DFT results

Q: What does RPBE on rescaled rev-vdW-DF2 geometries give for Cl in place of one Ni atom in the top plane of the Ni-terminated δ-Ni2Si(100) surface (axes b < a < c, Cl relaxes off the site) (remark: the same calculation in rev-vdW-DF2 missed its lab check on pure metals; the clean slab may be magnetic; metastable, as the impurity lies lower away from the site)?
A: The substitutional defect formation energy E$_{f}$ (Cl source: gaseous HCl − ½ H$_{2}$, Ni sink: ferromagnetic solid Ni) is -0.10 eV.

Q: What does ωB97X-D3(BJ) give for gas-phase SiH$_{2}$Cl$_{2}$ activation by Co(CO)$_{2}$(NO) through oxidative addition to yield CoH(SiHCl$_{2}$)(CO)$_{2}$(NO)?
A: The reacting Si-H bond distance in reactant 2 is 1.47 Å, the BO_Mayer(Si–H) of the reacting bond in reactant 2 is 0.94 and the Hirshfeld partial charge on the Si atom of the second reactant is 0.35 e.

Task: estimate the ωB97X-D3(BJ) result for gaseous SiHMe2Cl⁻ (doublet, anion of: chlorodimethylsilane) (remark: the ion is at best metastable).
Answer: centre-to-ligand Si–H distance 1.553 Å, centre-to-ligand Si–C distance 1.903 Å, Si–Cl separation 2.654 Å, θ_C-Si-C 107 °, C–Si–Cl interatomic angle 91 ° and C–Si–H interatomic angle 101 °

Q: What does RPBE//rev-vdW-DF2 give for the reaction AlH(acac)* → AlH* + acac* on Al-terminated RuAl(100) (acac: acetylacetonate) (remark: this method puts whole depositions too far uphill)?
A: The ΔE of reaction with adsorbates at infinite separation is 0.99 eV.

Task: estimate the HSE06 result for the F$_{O}$-C$_{O}$ associate in monoclinic HfO$_{2}$ (space group P2$_{1}$/c) (ground-state configuration in each charge state) (remark: the pair may not be bound; the supercell may bias an open shell's anisotropy; not checked against measurements).
Answer: strain derivative of the defect formation energy, dE_f/dε, for biaxial tension in the (001) plane, q = +4, E$_{F}$ at the VBM -39 meV/% and linear coefficient of E$_{f}$(ε) for uniaxial stress in the [100] direction, ε > 0 in tension, charge state +4, ε$_{F}$ at the VBM 71 meV/%

Q: What does RPBE//r2SCAN+rVV10 give for the etch step ClF3(g) → ClF (near the surface, with no covalent bond to it) + 2 F (together on the site's own Si), with the surface's Si-Si (the named bond) parted (the first reaction of ClF3 near the Si-Si back bond of (*Si)3SiF) on Si(111), with one F on each top Si atom (1.15 nm² cell) (remark: not checked against measurements)?
A: The E$_{ads}$ of the reactant prior to reaction (more negative = stronger binding) is 0.44 eV and the ΔE$_{rxn}$ (separated reactants → product) is -3.20 eV.

Q: What does scalar-relativistic r2SCAN give for the Cs–Pt pair (neutral atoms, isolated) (screened-to-unscreened ratio of the internuclear potential, for the lowest state found) (remark: not checked against measurements)?
A: The screening function χ at an internuclear separation of 0.9 Å is 0.00799, the screening function χ at an internuclear separation of 1 Å is 0.00557 and the screening function χ at an internuclear separation of 1.1 Å is 0.00385.

Task: estimate the PBE0-D3(BJ)//ωB97X-D3(BJ) result for O⁻ production by DEA to gas-phase CrOBr$_{3}$ with CrBr$_{3}$ as the neutral fragment (remark: not checked against measurements).
Answer: thermochemical threshold at 0 K 2.37 eV

Task: estimate the HSE06 ΔSCF on r2SCAN geometries result for an In atom (with a share of the trapped electrons; neighbours O at 2.06, 2.06, 2.12 and 2.23 Å; nearest metal Zn at 2.82 Å; 1.92 Å from the defect) at an O vacancy (charge 0; the missing O was bonded to 1 In and 3 Zn; nearest metals Zn at 1.5 Å, Zn at 1.7 Å, In at 1.9 Å, Zn at 2.5 Å and Zn at 3.6 Å) in amorphous 1:1:4 indium-gallium-zinc oxide (remark: not checked against measurements; a learned potential made the glass).
Answer: In 3d XPS binding energy shift vs. the mean over In atoms in the defect-free film -0.42 eV

Task: estimate the HISS result for an N vacancy near the interface of Si$_{3}$N$_{4}$ on polar Al$_{0.25}$Ga$_{0.75}$N surfaces (interface 2 between Al$_{0.25}$Ga$_{0.75}$N (N face, (000-1)) and amorphous Si$_{3}$N$_{4}$, 5.3 Å into the Si$_{3}$N$_{4}$, 3 Si nearest neighbours) (remark: one site in one model; includes a wider rearrangement of the stack; not converged with the cell's size; the same calculation in HSE06 missed its lab check).
Answer: effective correlation energy U for defect charge q = +2 -0.15 eV

Task: estimate the optB88-vdW//rev-vdW-DF2 result for CH$_{2}$N adsorbed on the N termination of epsilon-TaN(10-11) (remark: the same calculation in rev-vdW-DF2 missed its lab check).
Answer: E$_{form}$ (ref. CH$_{4}$(g), NH$_{3}$(g), H$_{2}$(g)) -0.37 eV

Q: What does r2SCAN+rVV10 give for wurtzite AlN with Mg on 12.5% of the cation sites and Zr on 12.5% of the cation sites, with the dopants filling adjacent basal planes in turn (stress-free, Al36Mg6Zr6N48 cell) (remark: the same calculation in HSE06 missed its lab check)?
A: The calculated VBM–CBM gap (counting any defect levels) is 2.46 eV.